| formula | symmetry | method | electron band mass [m₀] |
|---|---|---|---|
| Cs2SrP2O6 | R-3m | r²SCAN | 0.58 |
| AgCuHg2F8 | P-1 | r²SCAN | 3.10 |
| C8H5BrN2S | P-1 | r2SCAN+rVV10 | 4.00 |
| C9H13NO2S | P2_1 | r2SCAN+rVV10 | 6.20 |
| TlCrAsO6 | C2 | r²SCAN | 2.00 |
| Ba3Ca2Si2N6 | C2/c | r²SCAN | 0.62 |
| H2SeBr6 | C2/c | r2SCAN+rVV10 | 4.60 |
| Fr4Ca3H10 | I4/mmm | r²SCAN | 0.62 |
| HfMoO4 | I4_1/amd | r2SCAN+U | 1.10 |
| K3BiPu2O9 | Cm | r²SCAN | 11.00 |
| NH4NaPO3F·H2O | Pc | r2SCAN+rVV10 | 0.53 |
| CuHg2NiF8 | P-1 | r2SCAN+U | 0.60 |
| NaBiGeS3 | P2_1/m | r2SCAN+rVV10 | 0.43 |
| C16H12N2S3 | P-1 | r2SCAN+rVV10 | 12.00 |
| LaYS2F2 | P4mm | r²SCAN | 0.46 |
| Cs2In2Bi2O | C2/m | r2SCAN+rVV10 | 0.27 |
| La2UPuN6 | P2_1/c | r²SCAN | 4.00 |
| Sc(NO3)2(OH)·3H2O | P-1 | r2SCAN+rVV10 | 3.70 |
| Ba2InCrTe5 | Cmc21 | r2SCAN+rVV10 | 0.75 |
| K5PuO6 | C2/m | r²SCAN | 32.00 |
| CrZrSnO6 | P42nm | r2SCAN+U | 9.60 |
| C6H9N3O5 | P-1 | r2SCAN+rVV10 | 5.00 |
| Pb2CdSnCl8 | P2/m | r2SCAN+rVV10 | 0.78 |
| RbCmS4 | P4/nbm | r2SCAN+rVV10 | 0.75 |
| CsZn2ScBr8 | R-3 | r2SCAN+rVV10 | 3.20 |
| AcFe2Cl8 | P-1 | r2SCAN+U+rVV10 | 33.00 |
| Cu2MgO4 | Pbcm | r²SCAN | 1.00 |
| Ba5Nb2O9(O2) | C2/c | r²SCAN | 2.20 |
| BaIn2Te4 | I4/m | r2SCAN+rVV10 | 0.35 |
| ordered SnSe0.25S0.75 | Pmn2_1 | r2SCAN+rVV10 | 0.38 |
| TlCuCl2F | I4/mcm | r²SCAN | 3.00 |
| alpha-Bi2O2(SeO3) | - | r2SCAN+rVV10 | 0.83 |